compound  space group  system  functional  remark  result
hexagonal lanthanum sesquioxide  P-3m1, #164  tin dopant on a lanthanum site, net spin 0 μB at charge +1 and 1 μB at charge 0, in a metastable form at charge 0  HSE06 + one-dimensional multiphonon theory  one charge is never the lowest (negative U); the carrier changes its orbital on the way; one vibration describes it poorly; from an extrapolated curve; other routes probably dominate; such values missed their lab check badly, and real capture can be far faster  σn(T = 300 K) for direct multiphonon capture of an electron at a defect of charge +1 1.1e-15 cm²; σn(T = 150 K) for direct multiphonon capture of an electron at a defect of charge +1 1.9e-15 cm²; σn(T = 450 K) for direct multiphonon capture of an electron at a defect of charge +1 8e-16 cm²; direct multiphonon rate coefficient for electron capture at room temperature into the defect with initial charge q = +1 1.3e-08 cm³/s; thermal activation energy of σn near 300 K, electron capture at q = +1 -0.02 eV
3C-SiC  F-43m  Zn on Si's site, net spin 2 μB at charge 0 and 1 μB at charge -1  HISS + one-dimensional multiphonon theory with HSE06 coupling  from an extrapolated curve; other routes probably dominate; such values missed their lab check badly, and real capture can be far faster  direct multiphonon-emission cross section for valence-band hole capture at room temperature, q = -1 2.6e-16 cm²
α-quartz silicon(IV) oxide  P3221, #154  nitrogen–lithium complex (N_{O}–Li_{i}), net spin 1 μB at charge -1 and 0 μB at charge -2, in a metastable form at charge -2  HISS + one-dimensional multiphonon theory with HSE06 coupling  one charge is never the lowest (negative U); a lower electronic state was found; the pair isn't bound at some charges; the repulsion is overstated; such values missed their lab check badly, and real capture can be far faster  σn(T = 300 K) for direct multiphonon capture of an electron at a defect of charge -1 8.8e-24 cm²
alpha-quartz germanium(IV) oxide  P3121, #152  oxygen vacancy, net spin 0 μB at charge +2 and 1 μB at charge +1  HISS + one-dimensional multiphonon theory with HSE06 coupling  one charge is never the lowest (negative U); one vibration describes it poorly; an unsure charge correction; the carrier changes its orbital on the way; from an extrapolated curve; other routes probably dominate; such values missed their lab check badly, and real capture can be far faster  σn(T = 300 K) for direct multiphonon capture of an electron at a defect of charge +2 5.6e-18 cm²
2H-WSe2  P63/mmc  Re on W's site, net spin 0 μB at charge +1 and 1 μB at charge 0  HSE06 + one-dimensional multiphonon theory  the carrier changes its orbital on the way; other routes probably dominate; such values missed their lab check badly, and real capture can be far faster  direct multiphonon-emission cross section for valence-band hole capture at room temperature, q = 0 8.8e-24 cm²; direct multiphonon-emission cross section for valence-band hole capture at 450 K, q = 0 2.2e-21 cm²; nonradiative hole capture coefficient at room temperature, direct multiphonon emission, for a centre initially in charge state 0 1.2e-16 cm³/s; activation energy of the hole capture cross section near 300 K for charge state 0 0.38 eV
rutile titanium(IV) oxide  P42/mnm, #136  rhenium dopant on a titanium site, net spin 1 μB at charge +2 and 2 μB at charge +1, in a metastable form at charge +1  DD-r2SCAN + one-dimensional multiphonon theory with HSE06 coupling  depends on the cell's size; the host also self-traps holes; depends on where the coupling is taken; such values missed their lab check badly, and real capture can be far faster  direct multiphonon-emission cross section for valence-band hole capture at room temperature, q = +1 1.4e-19 cm²
cadmium(II) telluride  -  germanium dopant on a cadmium site, net spin 1 μB at charge +1 and 0 μB at charge 0  HISS + one-dimensional multiphonon theory with HSE06 coupling  other routes probably dominate; depends on where the coupling is taken; such values missed their lab check badly, and real capture can be far faster  direct multiphonon-emission cross section for valence-band hole capture at room temperature, q = 0 5.8e-22 cm²
monoclinic HfO2  P21/c  Ba on Hf's site next to interstitial H, net spin 1 μB at charge -2 and 0 μB at charge -3  HSE06 + one-dimensional multiphonon theory  one charge is never the lowest (negative U); the host also self-traps holes; from an extrapolated curve; other routes probably dominate; such values missed their lab check badly, and real capture can be far faster  direct multiphonon-emission cross section for valence-band hole capture at room temperature, q = -3 3.4e-16 cm²; direct multiphonon-emission cross section for valence-band hole capture at 150 K, q = -3 2.2e-16 cm²; direct multiphonon-emission cross section for valence-band hole capture at 450 K, q = -3 7.5e-16 cm²; nonradiative hole capture coefficient at room temperature, direct multiphonon emission, for a centre initially in charge state -3 2.3e-09 cm³/s; activation energy of the hole capture cross section near 300 K for charge state -3 0.04 eV